PET-OMat-S+D3(BJ) (machine-learned potential) run on Sr₂Ti₃O₈ (C2/m, No. 12), Ta(Ti) (site 2 of 2), 1 out of 6 finished: energy of substitution = 0.82 eV
r2SCAN+SOC run on AgAlTe2 (I-42d), Sn substituting for Te, 1 in 16 (remark: doubtful: it includes the strain energy of another functional's geometry) finished: energy of substitution = 2.24 eV
HSE06 hybrid DFT run on BaGe₇P₁₂ (R3̄, No. 148), Te(P) (site 1 of 2), 1 out of 24 (remark: doubtful: it includes the strain energy of another functional's geometry) finished: energy of substitution = 1.62 eV
r2SCAN+SOC run on YPt₆Ga (P4/mmm, No. 123), Zn(Ga), 1 out of 4 (remark: doubtful: it includes the strain energy of another functional's geometry) finished: energy of substitution = 0.29 eV
BEEF-vdW run on Cd₅ZnSe₆ (P1, No. 1), In(Cd) (site 1 of 5), 1 out of 10 (remark: doubtful: it includes the strain energy of another functional's geometry) finished: energy of substitution = 0.72 eV
PET-MAD-S 1.6 (machine-learned potential) run on Ta2GaC MAX phase (P63/mmc), Pd substituting for Ta, 1 in 16 finished: energy of substitution = 1.96 eV
DFT-LDA run on BaPbSn₂O₆ (Pmm2, No. 25), La(Ba), 1 out of 4 (remark: doubtful: it includes the strain energy of another functional's geometry) finished: energy of substitution = -0.89 eV
DFT (PBEsol) run on Cr3Si-type Mo₃Si, Na(Mo), 1 out of 24 finished: energy of substitution = 3.53 eV
rVV10 run on HgP₂ (Cm, No. 8), Sb(P) (site 2 of 2), 1 out of 24 finished: energy of substitution = 0.36 eV
r2SCAN meta-GGA run on Ir₃Co (Imm2, No. 44), Au(Co), 1 out of 9 (remark: doubtful: it includes the strain energy of another functional's geometry) finished: energy of substitution = 1.37 eV
r2SCAN meta-GGA run on IrPd₅ (P6̄m2, No. 187), Zn(Pd) (site 2 of 3), 1 out of 45 finished: energy of substitution = -1.58 eV
r2SCAN+rVV10 run on Hg₆SSe₅ (C2, No. 5), Sb(Se) (site 2 of 3), 1 out of 15 (remark: doubtful: it includes the strain energy of another functional's geometry) finished: energy of substitution = 1.32 eV
vdW-DF2 run on Ba₃Cu₄Sb₄ (P1̄, No. 2), Au(Cu) (3-fold site), 1 out of 12 (remark: doubtful: it includes the strain energy of another functional's geometry) finished: energy of substitution = -0.48 eV
rev-vdW-DF2 run on HgZn₅S₃Se₃ (Pm, No. 6), Cl(S) (next to 2 Hg and 2 Zn), 1 out of 6 (remark: doubtful: it includes the strain energy of another functional's geometry) finished: energy of substitution = 0.59 eV
BLYP run on Zr2Sn3S5Se5 (P1), Cl substituting for S (site 1 of 5), 1 in 10 (remark: doubtful: it includes the strain energy of another functional's geometry) finished: energy of substitution = -1.31 eV
DFT (PBEsol) run on Ba₂ScAgO₄ (P4/mmm, No. 123), Ca(Sc), 1 out of 4 finished: energy of substitution = 4.40 eV